First-principles data

formula  system  method  remark  result
clean copper (111) surface  bis(ethylcyclopentadienyl)ruthenium adsorbed on a full inhibitor layer of hexanethiol (bound by HexSH → C6H13S* + ½ H2; 6.1 per nm²), less one molecule per cell,, 1.48 nm² surface unit cell, gas-phase pressure of 10 Pa  transition-state theory on rev-vdW-DF2//r2SCAN+rVV10  not checked against measurements; with estimated vibrations  log10(equilibrium coverage) of the molecularly adsorbed species at 250 °C, as a fraction of sites and with reactions neglected -10.0
clean molybdenum (110) surface  bis(ethylbenzene)molybdenum adsorbed on a full inhibitor layer of aniline (bound by aniline → C6H6N* + ½ H2; 2.6 per nm²), less one molecule per cell,, 1.54 nm² surface unit cell, gas-phase pressure of 10 Pa  transition-state theory on rev-vdW-DF2//r2SCAN+rVV10  not checked against measurements; a structure isn't fully relaxed; with estimated vibrations  log10(equilibrium coverage) of the molecularly adsorbed species at 250 °C, as a fraction of sites and with reactions neglected -1.1
clean tungsten (110) surface  MoOCl4 adsorbed on a full inhibitor layer of acetylacetone (enol) (bound by Hacac → C5H7O2* + ½ H2; 2.7 per nm²), less one molecule per cell,, 1.48 nm² surface unit cell, gas-phase pressure of 10 Pa  transition-state theory on optB88-vdW//r2SCAN+rVV10  not checked against measurements; with estimated vibrations  log10(equilibrium coverage) of the molecularly adsorbed species at 400 °C, as a fraction of sites and with reactions neglected 0.0
OH-terminated amorphous HfO2 (6.7 OH nm⁻²)  butylphosphonic acid adsorbed, 1.19 nm² surface unit cell, gas-phase pressure of 10 Pa  transition-state theory on ωB97M-V//r2SCAN+rVV10  not checked against measurements; one patch of a glass that a learned potential made  log10(equilibrium coverage) of the molecularly adsorbed species at 250 °C, as a fraction of sites and with reactions neglected 0.0
OH-terminated amorphous SiO2 (4.1 OH nm⁻²)  bis(tert-butylimido)bis(dimethylamido)molybdenum adsorbed on a full inhibitor layer of (dimethylamino)trimethylsilane (bound by SiMe3(NMe2) + H* → SiC3H9* + C2H7N; 2.8 per nm²), less one molecule per cell,, 1.45 nm² surface unit cell, gas-phase pressure of 10 Pa  transition-state theory on ωB97M-V//r2SCAN+rVV10  not checked against measurements; one patch of a glass that a learned potential made; the slab has a lower form; with estimated vibrations  log10(equilibrium coverage) of the molecularly adsorbed species at 250 °C, as a fraction of sites and with reactions neglected -8.4
a-Si3N4 with 4.3 NH2/nm² and 4.3 NH/nm²  RuO4 adsorbed on a full inhibitor layer of acetic acid (bound by AcOH + NH2* → C2H3O2* + NH3; 4.3 per nm²), 1.16 nm² surface unit cell, gas-phase pressure of 10 Pa  transition-state theory on r2SCAN+rVV10  not checked against measurements; one patch of a glass that a learned potential made; the slab has a lower form; with estimated vibrations  log10(equilibrium coverage) of the molecularly adsorbed species at 250 °C, as a fraction of sites and with reactions neglected -5.8
OH-terminated amorphous TiO2 (4.1 OH nm⁻²)  bis(cyclopentadienyl)dihydridomolybdenum adsorbed, 1.46 nm² surface unit cell, gas-phase pressure of 10 Pa  transition-state theory on r2SCAN+rVV10  not checked against measurements; one patch of a glass that a learned potential made  log10(equilibrium coverage) of the molecularly adsorbed species at 250 °C, as a fraction of sites and with reactions neglected -1.5
clean platinum (111) surface  3-hexyne adsorbed, 1.07 nm² surface unit cell, gas-phase pressure of 10 Pa  transition-state theory on r2SCAN+rVV10  its electronic state is in doubt  log10(equilibrium coverage) of the molecularly adsorbed species at 250 °C, as a fraction of sites and with reactions neglected 0.0
a-Si2N2O surface with 1.7 NH2 nm⁻², 3.4 OH nm⁻² and 3.4 NH nm⁻²  aniline adsorbed, 1.18 nm² surface unit cell, gas-phase pressure of 10 Pa  transition-state theory on ωB97M-V//r2SCAN+rVV10  not checked against measurements; one patch of a glass that a learned potential made; the slab has a lower form  log10(equilibrium coverage) of the molecularly adsorbed species at 250 °C, as a fraction of sites and with reactions neglected -5.8
amorphous WO3, OH coverage 4.1 nm⁻² (native WOx model)  3-hexyne adsorbed, 1.46 nm² surface unit cell, gas-phase pressure of 10 Pa  transition-state theory on ωB97M-V//r2SCAN+rVV10  not checked against measurements; one patch of a glass that a learned potential made  log10(equilibrium coverage) of the molecularly adsorbed species at 250 °C, as a fraction of sites and with reactions neglected -5.0
clean ruthenium (0001) surface  pentakis(dimethylamido)tantalum adsorbed on a full inhibitor layer of butanethiol (bound by BuSH → C4H9S* + ½ H2; 5.7 per nm²), less one molecule per cell,, 1.57 nm² surface unit cell, gas-phase pressure of 10 Pa  transition-state theory on rev-vdW-DF2//r2SCAN+rVV10  not checked against measurements; with estimated vibrations  log10(equilibrium coverage) of the molecularly adsorbed species at 250 °C, as a fraction of sites and with reactions neglected -10.8
clean Si(100)-p(2×2) with buckled dimers  SiH3Cl adsorbed, 1.18 nm² surface unit cell, gas-phase pressure of 10 Pa  transition-state theory on r2SCAN+rVV10  -  log10(equilibrium coverage) of the molecularly adsorbed species at 250 °C, as a fraction of sites and with reactions neglected -7.3